Simulation summary

crystal & symmetry & case & experimental value & functional & result \\
\hline
TiCr2 & Fd-3m & at 8 GPa & - & DFT (PBEsol) & DOS within ~0.2 eV of EF 0.531 states/eV per atom \\
TiAu2Al & P4/mmm & - & - & r2SCAN meta-GGA & minimum optical phonon frequency ω_min at the Γ point (imaginary modes negative) 61.26 cm⁻¹ \\
krypton & Fm-3m & - & Kr (solid, Fm-3m): band gap = 11.62 eV (4.2 K, exciton absorption series limit) & DFT-LDA & calculated smallest valence-to-conduction band gap at the same k-point 6.780 eV \\
Y4CuSeS2 & P2/m & - & - & TM & DOS within ~0.2 eV of EF 0.573 states/eV per atom \\
Hf5TaVC3 & P3m1 & at 3 GPa & - & r2SCAN meta-GGA & calculated VBM–CBM gap 0.00 eV \\
HfTi3CrC5 & R3m & -2.25% biaxial strain in the (0001) plane & - & revTPSS & DOS within ~0.2 eV of EF 0.274 states/eV per atom \\
W5Mo4 & I4/mmm & - & - & EAM (force field) & atomic volume 15.8 Å³ per atom \\
Cs2SiH6 & Fm-3m & -1% uniaxial strain along [001] & - & DFT (PBEsol) & electron effective mass 0.42 mₑ \\